DFT results

Cl substituting for S in Al2SeS (P-6m2) (1 in 18) was studied in PBE+D3(BJ), where its lattice parameter a equals 3.639 Å, its c lattice constant equals 16.03 Å, its average distance from the dopant site to its 3 nearest neighbors equals 2.519 Å and its relative variation of the volume per atom equals -0.234 %.